Computed values

formula; method; remark; migration barrier of the pair of substitutional S and a vacancy on Ru sites (along [1-100]) [eV]; migration barrier of the S interstitial or interstitialcy (along [1-100]) [eV]; migration barrier of the S interstitial or interstitialcy (along [22-4-3]) [eV]
S diffusion along the [1-100] symmetric tilt boundary with a (11-24) boundary plane in hcp Ru; r2SCAN; this method missed its lab check; 2.20; 2.05; 1.96